* AlZrSbO6 (P42nm), (111) surface, ending in O over Sb, from the bulk band edges: DFT-r2SCAN ionization potential (IP) 7.07 eV
* B24 C1 Mg2(001) slab (P-4n2), outermost layer Mg, subsurface 2 B, from the bulk band edges: DFT-r2SCAN ionization potential (IP) 5.32 eV
* Mg4 S1 Te3(100) slab (Pmn2_1), outermost layer Mg, subsurface 2 Te, from the bulk band edges: DFT-HSE06 ionization potential (IP) 6.53 eV
* Ba4 Fe1 O8 Ru1(010) slab (Cmmm), outermost layer Ba2O2, subsurface FeRuO4, from the bulk band edges: r²SCAN+U ionization potential (IP) 3.13 eV
* NdBi2O4Cl (P4/mmm), (001) surface, ending in half a plane of Cl over Bi, from the bulk band edges: DFT-HSE06 (remark: 4f levels left out) ionization potential (IP) 7.49 eV
* antarcticite (CaCl2·6H2O), (10-11) slab, outermost layer H, subsurface H, O and H, from the bulk band edges: r²SCAN+rVV10 ionization potential (IP) 7.01 eV
* Ba1 Ca1 Co1 N2(010) slab (C2/m), outermost layer Ba1 Ca1 Co1 N2, subsurface Ba1 Ca1 Co1 N2, from the bulk band edges: DFT-r2SCAN ionization potential (IP) 2.81 eV
* SrV3O7 (Pnma), (100) surface, ending in 2 O over O, from the bulk band edges: r²SCAN+U ionization potential (IP) 5.19 eV